The (100) facet of Zr₂Si (I4/mcm, tetragonal) (film thickness 13.1 Å) was studied in LDA, where its DOS near EF (about ±0.2 eV) equals 0.730 states/eV per atom.
Within LDA, P substituting for Te in wurtzite MgTe (P63mc) (under -0.75% of biaxial strain in the (0001) plane, 12.5% P) (remark: doubtful: the moment doesn't fit the electron count, so bands are partly filled on this k-mesh) is found to have a net magnetic moment of the simulation cell (spin only) of 0.505 Bohr magnetons and a maximum site-projected spin moment of 0.071 Bohr magnetons.
CoMoTa₂ (Fm3̄m, cubic) was studied in PET-OMat-S (machine-learned potential), where its GH equals 83.92 GPa, its E_VRH equals 221.0 GPa, its elastic constant C11 equals 311.8 GPa, its elastic constant C12 equals 145.9 GPa and its elastic constant C44 equals 84.59 GPa.
AlGa₃Sc₂N₆ (P3m1, trigonal) was studied in PET-MAD-S 1.6 (machine-learned potential), where its compression modulus equals 238 GPa.
Within PBE, the (11-20) surface of w-BN (P63mc) (5.1 Å film) is found to have a conduction band minimum below the vacuum level of 2.63 eV. In experiments on BN (cubic, F-43m), the electron affinity is -0.3 eV.
Within PBEsol, the (100) facet of AlNaSi (P4/nmm, tetragonal) (film thickness 8.2 Å) is found to have a γ_surf of 0.70 J m-2.
Within SevenNet-0+D3(BJ) (machine-learned potential), the (100) facet of AlInO₃ (C2/m, monoclinic) (film thickness 12.6 Å) is found to have a γ_surf of 0.65 J m-2.
Within rev-vdW-DF2, a sheet of FeCl2 (R-3m) (3 layers) is found to have a work function Φ of 5.69 eV.
Within PBEsol, the (101̄0) facet of VTaC₂ (R3̄m, rhombohedral) (film thickness 5.3 Å) is found to have an average nearest-neighbor distance of 1.959 Å, a film thickness measured between the outermost atomic centers of 4.222 Å and a smallest interatomic separation of 1.887 Å.
Within optB88-vdW, the (010) facet of ordered Zr₀.₅Ti₀.₅Si₂ (P2₁/m, monoclinic) (film thickness 3.6 Å) is found to have a work function Φ of 4.20 eV.
The (112̄0) facet of ordered Ta₀.₅Nb₀.₅P (P6̄m2, hexagonal) (film thickness 8.3 Å) was studied in MACE-MPA-0 (machine-learned potential), where its γ_surf equals 2.03 J m-2.
Within PBE, the (101̄1) facet of Ge₂Sn (P3̄m1, trigonal) (3.5 Å layer with hydrogen surface passivation) is found to have a film thickness t between the outermost non-hydrogen atom centers of 0.935 Å and a minimum pair distance r_min (H atoms omitted) of 2.484 Å.
The (010) facet of PdLi₂O₂ (Immm, orthorhombic) (film thickness 7.6 Å) was studied in revPBE, where its E_vac − E_VBM equals 3.80 eV.
Within PBE, the neutral N vacancy (VN) (next to 1 Ge and 2 Si) in ordered Ge₀.₅Si₂.₅N₄ (I4̄, tetragonal) (28 atoms per supercell, pure elements as reference) is found to have an energy of formation of 3.96 eV.
NiTiSi₄ (R3̄m, rhombohedral) was studied in vdW-DF-cx, where its DOS near EF (about ±0.2 eV) equals 0.343 states/eV per atom.
The (010) facet of NiAsP (Pca2₁, orthorhombic) (film thickness 11.1 Å) was studied in r²SCAN (remark: doubtful), where its DOS near EF (about ±0.2 eV) equals 0.102 states/eV per atom.